Calculated properties

M'-LuTaO4 (P2/c); r²SCAN; hole mass (at 32° from a) 2.2 m_e; hole mass (along b) 2.3 m_e; hole mass (at 32° from the normal to the ab plane) 4.8 m_e
monoclinic CaB12H12 (C2/c); r²SCAN; hole mass (at 11° from [101]) 3.8 m_e; hole mass (at 22° from the normal to the bc plane) 6.3 m_e; hole mass (along b) 8.6 m_e
hexagonal Ho3CuSiSe7 (P63); r²SCAN; hole mass (in the ab plane) 0.73 m_e; hole mass (along c) 3.6 m_e
tetragonal PbEu2SnTe4 (P4/mmm); r2SCAN+rVV10; hole mass (in the ab plane) 5.1 m_e
rhombohedral KY(SO4)2 (R-3); r²SCAN; hole mass (in the ab plane) 5.4 m_e; hole mass (along c) 5.3 m_e
monoclinic KSr2YBr8 (P2/m); r2SCAN+rVV10; hole mass (at 19° from the normal to the bc plane) 9.3 m_e; hole mass (at 19° from c) 19 m_e; hole mass (along b) 26 m_e
trigonal Ca(SH)2 (P-3m1); r2SCAN+rVV10; hole mass (in the ab plane) 1.0 m_e; hole mass (along c) 2.6 m_e
monoclinic Na2GeIr2S6 (C2/m); r²SCAN; hole mass (along b) 2.0 m_e; hole mass (at 13° from a) 2.3 m_e; hole mass (at 13° from the normal to the ab plane) 3.8 m_e
monoclinic Tl2PbThS4 (P2/m); r2SCAN+rVV10; hole mass (along b) 0.23 m_e; hole mass (at 3° from [101]) 0.30 m_e; hole mass (at 7° from [10−1]) 3.0 m_e
monoclinic RbNpCl5 (C2/c); r2SCAN+rVV10; hole mass (along a) 4.0 m_e; hole mass (along b) 9.8 m_e
rhombohedral Ca2Pt3O8 (R-3m); r²SCAN; hole mass (in the ab plane) 3.6 m_e; hole mass (along c) 3.0 m_e
monoclinic LiGd2RuO6 (P21/c); r²SCAN; hole mass (along b) 3.0 m_e; hole mass (at 23° from the normal to the bc plane) 4.0 m_e; hole mass (at 3° from [10−1]) 43 m_e